Calculated properties

We ran r2SCAN meta-GGA on Ti3MnB4 (No. 47) and found that its bulk modulus is 219 GPa.

When La2Mn3IrSi4 (P-4m2) is calculated with r2SCAN meta-GGA, the net spin moment (with spin-orbit coupling) is 3.60 μB per formula unit.

When Sr2Au3Sb (No. 69) is calculated with r2SCAN meta-GGA, the reflectance (450 nm) is 43 %, the reflectance (550 nm) is 45 %, the reflectance (633 nm) is 53 % and the reflectance (650 nm) is 53 %.

We ran r2SCAN+rVV10 on KLaIn2Br6 (No. 146) and found that its quadrupole coupling size (La) is 12.0 MHz and its highest NQR line (La) is 2.56 MHz.

We ran r2SCAN+rVV10 on Ag2BiTe3 (No. 63) and found that its electrons per atom (filled shells, Ag 4d) is 9.8, its band centre from the Fermi level (filled shells, Ag 4d) is -4.13 eV, its electrons per atom (filled shells, Bi 6s) is 1.9, its band centre from the Fermi level (filled shells, Bi 6s) is -11.11 eV, its electrons per atom (filled shells, Bi 6p) is 2.7 and its electrons per atom (filled shells, Te 5s) is 1.9.

We ran r2SCAN+rVV10 on SnTe2 (tin ditelluride) (No. 186) and found that its absorption of a small sphere in water (400 to 700 nm) is 15 μm²/μm³ and its absorption of a small sphere in water (700 to 1350 nm) is 4.5 μm²/μm³.

When MgRh3B (Imm2) is calculated with r2SCAN meta-GGA, the volume is 13.2 Å³ per atom.

We ran r2SCAN meta-GGA on RhAl2 (No. 139) and found that its reflectance (450 nm) is 43 %, its reflectance (550 nm) is 42 %, its reflectance (633 nm) is 44 % and its reflectance (650 nm) is 43 %.

We ran r2SCAN shifted to the HSE06 gap on BaCuInS3 (No. 63) and found that its refractive index at 589 nm (along a) is 2.87, its refractive index at 589 nm (along b) is 2.60 and its refractive index at 589 nm (along c) is 2.87.

When Sr4Pd4Si (P42/n) is calculated with r2SCAN meta-GGA, the mean Bader charge (Sr) is 1.30 e, the mean Bader charge (Pd) is -1.44 e and the mean Bader charge (Si) is 0.58 e.

We ran r2SCAN meta-GGA on CoNi4Zn (No. 123) and found that its mean Bader charge (Co) is 0.16 e, its mean Bader charge (Ni) is -0.10 e and its mean Bader charge (Zn) is 0.22 e.

When Cs2AgSe6 (No. 2) is calculated with r2SCAN+rVV10, the electrons per atom (filled shells, Cs 5p) is 6.0, the band centre from the Fermi level (filled shells, Cs 5p) is -8.64 eV, the electrons per atom (filled shells, Ag 4d) is 9.7, the band centre from the Fermi level (filled shells, Ag 4d) is -4.30 eV, the electrons per atom (filled shells, Se 4p) is 4.4 and the band centre from the Fermi level (filled shells, Se 4p) is -2.98 eV.

We ran r2SCAN+rVV10 on Y5Sb4S (No. 87) and found that its elastic constant (C16) is 19.8 GPa.

When C14H12CoF2O6 (P21/c) is calculated with r2SCAN+rVV10, the field gradient Vzz (Co) is 10.5 ×10²¹ V/m², the field gradient's asymmetry (Co) is 0.72, the quadrupole coupling size (Co) is 107 MHz, the highest NQR line (Co) is 21.6 MHz, the field gradient Vzz (F) is 27.0 ×10²¹ V/m² and the field gradient's asymmetry (F) is 0.20.

We ran r2SCAN meta-GGA on Ca2NiIr4Ge3 (P-4m2) and found that its site moments (Ni) is 0.27 μB.

We ran r2SCAN+rVV10 on C8H10O3 (No. 4) and found that its nearest neighbours (H–O) is 0.98 Å, its nearest neighbours (C–H) is 1.08 Å, its nearest neighbours (C–O) is 1.24 Å and its nearest neighbours (C–C) is 1.35 Å.

When La2Pd3P4 (No. 115) is calculated with r2SCAN meta-GGA, the nearest neighbours (P–P) is 2.23 Å, the nearest neighbours (Pd–P) is 2.47 Å and the nearest neighbours (La–Pd) is 3.09 Å.

When Ba2GdFeO6 (No. 225) is calculated with r2SCAN+U, the energy above hull is 14 meV/atom and the density is 6.90 g/cm³.

We ran r2SCAN meta-GGA on YMnSe3 (No. 62) and found that its elastic constant (C11) is 81.7 GPa, its elastic constant (C12) is 51.5 GPa, its elastic constant (C13) is 65.7 GPa, its elastic constant (C22) is 120 GPa, its elastic constant (C23) is 53.2 GPa and its elastic constant (C33) is 130 GPa.

We ran r2SCAN meta-GGA on Hf3Pd2Zn (P4mm) and found that its mean Bader basin volume (Hf) is 16.6 Å³, its mean Bader basin volume (Pd) is 21.0 Å³ and its mean Bader basin volume (Zn) is 15.2 Å³.

We ran r2SCAN+rVV10 on Sr4GaP4 (No. 137) and found that its volume is 27.0 Å³ per atom.

We ran r2SCAN+rVV10 on C24H32N4O6 (P-1) and found that its energy above hull is 136 meV/atom, its cohesive energy is 4.77 eV/atom and its density is 1.45 g/cm³.

We ran r2SCAN meta-GGA on Hf2GaSb3 (No. 115) and found that its plasma frequency is 4.10 eV, its rms Fermi velocity is 6.57 ×10⁵ m/s, its resistivity times mean free path is 20.8 ×10⁻¹⁶ Ω m², its lowest plasma frequency is 2.15 eV, its highest plasma frequency is 4.78 eV and its resistivity times mean free path along best axis is 15.3 ×10⁻¹⁶ Ω m².

When ScGeTe (No. 129) is calculated with r2SCAN meta-GGA, the colour CIELAB (L*) is 70, the colour CIELAB (a*) is 0.00, the colour CIELAB (b*) is -4 and the colour CIELAB (C*) is 4.